Simulation summary

When a free-standing (100) film of 6 cation layers cut from rutile (P42/mnm) SnO2 (2×1 cell, with 1 × (O added as a peroxide) on each face per 30 Å² cell) is calculated with r2SCAN+rVV10 (remark: not checked against measurements), the effective coordination number in cation layer 1 (counted from the surface, mean of both faces) is 5.3, the effective coordination number in cation layer 2 (counted from the surface, mean of both faces) is 6.0 and the effective coordination number in cation layer 3 (counted from the surface, mean of both faces) is 6.0.